Q: What does RPBE//r²SCAN+rVV10 give for the etch step H(g) → H (on the site's own Si), with the surface's N-Si parted (the first reaction of H• near the Si-N back bond (to *NH) of (*N)2(*NH)SiF) on β-Si3N4(0001) with F and NH coverages of 6.0 and 6.0 nm⁻² (1.50 nm² cell) (remark: r2SCAN+rVV10 missed its lab check on barriers; a lower path may exist; another bond may react more easily; semilocal DFT tends to lower or remove radicals' barriers; the saddle may be that of another motion)?
A: The Ea (from the adsorbed state) is 1.01 eV, the ΔE‡ measured from the separated reactants is 1.14 eV, the energy barrier for the reverse reaction is 0.14 eV and the overall reaction barrier, taken as the greatest climb from any state to one after it is 1.14 eV.

Task: estimate the RPBE//r²SCAN+rVV10 result for the etch step (*O)3Si(OH) + HF(g) + NH3(g) → (*O)2SiF(OH) + *OH + NH3(g) (HF breaking the Si-O back bond, with NH3 as the proton's relay) on amorphous SiO2 with 4.1 OH per nm² (at a site where one Si atom starts bonded to O at 1.59, O at 1.61, O at 1.64, O at 1.65 Å, 1.45 nm² cell) (remark: r2SCAN+rVV10 missed its lab check on barriers; one patch of a glass that a learned potential made; one site of one small amorphous model; the surface is metastable, as it has a lower form).
Answer: Ea from the adsorbed state 1.10 eV, energy of the TS referenced to the separated reactants -0.10 eV, reverse reaction barrier with the products still adsorbed 1.54 eV and highest overall barrier between any state and a later state, with the desorption step counted 1.10 eV

Task: estimate the rev-vdW-DF2//r²SCAN+rVV10 result for the reaction Si-H* + Al(iBu)3 → Si-Al(iBu)2* + isobutane (ligand exchange on a hydrogen-ended surface) on H-terminated Si(100)-(2×1) with one H per dimer atom (1.18 nm² cell) (remark: not checked against measurements; crowded by its periodic images).
Answer: activation energy Ea measured from the adsorbed state 0.85 eV, E(TS) − E(separated reactants) -0.01 eV, E(TS) − E(adsorbed products) 1.33 eV and overall barrier height including desorption, max(Ej − Ei) over all states i and later states j 0.85 eV